Simulation summary

1. orthorhombic perovskite ScAlO3: r2SCAN0 ε_inf 3.70, wavenumber of the lowest optical phonon at the Γ point 154 cm⁻¹, highest zone-centre vibrational frequency including the LO shift 846 cm⁻¹
2. BaPd8Bi24 in Pm-3: r2SCAN+rVV10 magnetic moment 0.00 μB/atom
3. Bi3Al3W2S13 in P312, (0001) surface: r2SCAN+rVV10 specific surface energy 0.12 J m-2
4. MgBeSi2O3N2 in P63/mmc, no. 194: r2SCAN meta-GGA calculated density 3.16 g/cc, decomposition energy ΔEd (compound minus competing phases) 122 meV per atom, atomisation energy per atom 5.90 eV/atom
5. BiInTe2 in R-3m, no. 166, neutral In vacancy defect (Vac(In)): r2SCAN+rVV10 change in net magnetic moment per vacancy 0.00 Bohr magnetons
6. Hf2InB3 in C2/m, no. 12, without spin polarization: r2SCAN meta-GGA ΔEf -0.84 eV/atom
7. scheelite HfGeO4: HSE06 hybrid DFT ΔEf -2.68 eV/atom
8. NaLi3V4O12 in C2, no. 5: r2SCAN meta-GGA magnetic moment 0.00 μB/atom